Computed values

Crystal  System  Theory  Remark  Result
amorphous In-Ga-Zn-O (In:Ga:Zn = 2:3:1)  Ga atom (bonded to 5 O; to 4 O without the defect; 3.67 Å from the defect) at interstitial H (charge -1; as H on metal; nearest metals Zn at 1.6 Å, Ga at 1.7 Å, Ga at 3.2 Å, Ga at 3.5 Å and Zn at 3.6 Å)  r2SCAN  such values missed their lab check; a learned potential made the glass; usually not the lowest form at this charge  ⁷¹Ga quadrupole coupling constant (C_Q) -10.5 MHz; asymmetry parameter η of the electric field gradient tensor 0.75
amorphous Ga-Zn oxide (Ga:Zn = 5:1)  Ga atom (bonded to 4 O; 3.88 Å from the defect) at an O vacancy holding one H (charge +1; as H on metal; the missing O was bonded to 2 Ga and 1 Zn; nearest metals Ga at 1.7 Å, Zn at 2.0 Å, Ga at 2.5 Å, Ga at 2.8 Å and Ga at 3.2 Å)  LAK on r2SCAN geometries  such values missed their lab check; a learned potential made the glass  ⁷¹Ga quadrupole coupling constant (C_Q) -21.6 MHz
amorphous In-Ga-Zn oxide (In:Ga:Zn = 1:3:2)  Ga atom (bonded to 4 O; 3.30 Å from the defect) at an O vacancy (charge +2; the missing O was bonded to 3 Ga; nearest metals Ga at 1.9 Å, Ga at 2.1 Å, Ga at 2.4 Å, Ga at 3.3 Å and Ga at 3.3 Å)  HSE06 on r2SCAN geometries  such values missed their lab check; a learned potential made the glass; includes a lasting rearrangement of the glass; the sign means little, as η is near 1  ⁷¹Ga quadrupole coupling constant (C_Q) -22.5 MHz
amorphous In-Ga oxide (In:Ga = 2:1)  Ga atom (bonded to 4 O; 3.54 Å from the defect) at interstitial H (charge -1; as a hydroxyl; nearest metals Ga at 2.4 Å, In at 2.7 Å, In at 2.8 Å, Ga at 2.8 Å and In at 3.0 Å)  HSE06 on r2SCAN geometries  such values missed their lab check; a learned potential made the glass; it may ionize in a larger cell; metals trap two of the electrons, and in HSE06 such forms are almost never as stable as charge +1  ⁷¹Ga quadrupole coupling constant (C_Q) 28.5 MHz
amorphous InGaZnO4 quenched at 270 K/ps  Ga atom (bonded to 4 O; 3.37 Å from the defect) at interstitial H (charge +1; as a hydroxyl; nearest metals Zn at 2.3 Å, Zn at 2.5 Å, Ga at 2.7 Å, Ga at 3.0 Å and In at 3.0 Å)  HSE06 on r2SCAN geometries  such values missed their lab check; a learned potential made the glass  ⁷¹Ga quadrupole coupling constant (C_Q) -18.0 MHz
a-Ga2O3  Ga atom (bonded to 6 O; 3.31 Å from the defect) at an O vacancy with one H 2.5 Å away (charge -1; as H on metal; the missing O was bonded to 3 Ga; the metals nearest to the vacant site are Ga at 1.1 Å, Ga at 1.6 Å, Ga at 2.5 Å, Ga at 3.1 Å and Ga at 3.4 Å)  r2SCAN  such values missed their lab check; a learned potential made the glass; metals trap two of the electrons  ⁷¹Ga quadrupole coupling constant (C_Q) 8.5 MHz; asymmetry parameter η of the electric field gradient tensor 0.56
non-crystalline In-Ga oxide of metal composition In:Ga = 1:2  Ga atom (bonded to 4 O; to 5 O without the defect; 3.05 Å from the defect) at interstitial H (charge -1; as a hydroxyl; nearest metals In at 2.5 Å, In at 2.5 Å, In at 2.5 Å, Ga at 2.9 Å and Ga at 3.1 Å)  HSE06 on r2SCAN geometries  such values missed their lab check; a learned potential made the glass; metals trap two of the electrons, and in HSE06 such forms are almost never as stable as charge +1; includes a lasting rearrangement of the glass  ⁷¹Ga quadrupole coupling constant (C_Q) 20.3 MHz
non-crystalline Ga-Zn oxide of metal composition Ga:Zn = 1:1  Ga atom (bonded to 4 O at 1.81 to 1.90 Å), non-defective cell, melt-quench realization 6  HSE06 on r2SCAN geometries  such values missed their lab check; a learned potential made the glass  ⁷¹Ga quadrupole coupling constant (C_Q) -15.6 MHz
amorphous In-Ga-Zn-O (In:Ga:Zn = 3:2:1)  Ga atom (bonded to 5 O; to 4 O without the defect; 3.93 Å from the defect) at an O vacancy (charge 0; the missing O was bonded to 3 In and 1 Ga; nearest metals In at 1.9 Å, In at 2.1 Å, In at 2.4 Å, Ga at 2.4 Å and Ga at 3.7 Å)  r2SCAN  such values missed their lab check; a learned potential made the glass; it may ionize in a larger cell  ⁷¹Ga quadrupole coupling constant (C_Q) -8.0 MHz; asymmetry parameter η of the electric field gradient tensor 0.35
amorphous In-Ga-Zn-O (In:Ga:Zn = 2:1:2)  Ga atom (bonded to 5 O; 3.85 Å from the defect) at an O vacancy (charge +2; the missing O was bonded to 2 In and 1 Zn; nearest metals In at 2.3 Å, Zn at 2.6 Å, Zn at 2.8 Å, In at 2.9 Å and Zn at 3.2 Å)  HSE06 on r2SCAN geometries  such values missed their lab check; a learned potential made the glass  ⁷¹Ga quadrupole coupling constant (C_Q) -19.1 MHz
non-crystalline In-Ga oxide of metal composition In:Ga = 1:5  Ga atom (bonded to 5 O; 3.66 Å from the defect) at an O vacancy holding two H (charge 0; as two H on metals; the missing O was bonded to 3 Ga; nearest metals Ga at 1.9 Å, Ga at 1.9 Å, Ga at 2.1 Å, Ga at 3.1 Å and Ga at 3.6 Å)  HSE06 on r2SCAN geometries  such values missed their lab check; a learned potential made the glass  ⁷¹Ga quadrupole coupling constant (C_Q) -24.3 MHz
amorphous In-Ga-Zn-O (In:Ga:Zn = 1:4:1)  Ga atom (bonded to 4 O; 3.21 Å from the defect) at interstitial H (charge -1; as H on metal; nearest metals Ga at 1.6 Å, Zn at 2.7 Å, Ga at 3.1 Å, Ga at 3.2 Å and Zn at 3.3 Å)  HSE06 on r2SCAN geometries  such values missed their lab check; a learned potential made the glass; usually not the lowest form at this charge  ⁷¹Ga quadrupole coupling constant (C_Q) -9.4 MHz
amorphous In-Ga-Zn-O (In:Ga:Zn = 2:1:3)  Ga atom (bonded to 4 O; 2.84 Å from the defect) at interstitial H (charge +1; as a hydroxyl; nearest metals Ga at 2.5 Å, In at 2.5 Å, Ga at 2.8 Å, Zn at 2.9 Å and In at 2.9 Å)  LAK on r2SCAN geometries  such values missed their lab check; a learned potential made the glass  ⁷¹Ga quadrupole coupling constant (C_Q) -11.8 MHz
amorphous In-Ga-Zn oxide (In:Ga:Zn = 1:2:1)  Ga atom (bonded to 4 O; to 5 O without the defect; 2.30 Å from the defect) at an O vacancy (charge +2; the missing O was bonded to 2 Ga and 1 Zn; nearest metals Zn at 2.1 Å, Ga at 2.3 Å, Ga at 2.9 Å, Ga at 3.0 Å and Zn at 3.7 Å)  r2SCAN  such values missed their lab check; a learned potential made the glass  ⁷¹Ga quadrupole coupling constant (C_Q) 19.9 MHz; asymmetry parameter η of the electric field gradient tensor 0.02
amorphous Ga-Zn oxide (Ga:Zn = 1:5)  Ga atom (bonded to 4 O; 2.80 Å from the defect) at interstitial H (charge -1; as a hydroxyl; nearest metals Zn at 2.4 Å, Zn at 2.5 Å, Zn at 2.5 Å, Zn at 2.6 Å and Ga at 2.8 Å)  r2SCAN  such values missed their lab check; a learned potential made the glass; metals trap two of the electrons, and in HSE06 such forms are almost never as stable as charge +1; includes a lasting rearrangement of the glass  ⁷¹Ga quadrupole coupling constant (C_Q) -14.0 MHz; asymmetry parameter η of the electric field gradient tensor 0.40
non-crystalline In-Ga oxide of metal composition In:Ga = 3:1  Ga atom (bonded to 5 O; 2.56 Å from the defect) at interstitial H (charge -1; as H on metal; nearest metals Ga at 1.7 Å, In at 2.0 Å, Ga at 2.6 Å, In at 3.6 Å and Ga at 3.7 Å)  HSE06 on r2SCAN geometries  such values missed their lab check; a learned potential made the glass; usually not the lowest form at this charge  ⁷¹Ga quadrupole coupling constant (C_Q) -27.8 MHz
non-crystalline Ga-Zn oxide of metal composition Ga:Zn = 2:1  Ga atom (neighbours O at 1.88, 1.89 and 1.98 Å; H at 1.55 Å; nearest metal Ga at 3.02 Å; 1.55 Å from the defect) at interstitial H (charge -1; as H on metal; nearest metals Ga at 1.6 Å, Ga at 3.3 Å, Ga at 3.4 Å, Ga at 3.5 Å and Ga at 3.5 Å)  r2SCAN  such values missed their lab check; a learned potential made the glass; usually not the lowest form at this charge; the sign means little, as η is near 1  ⁷¹Ga quadrupole coupling constant (C_Q) 36.1 MHz; asymmetry parameter η of the electric field gradient tensor 0.89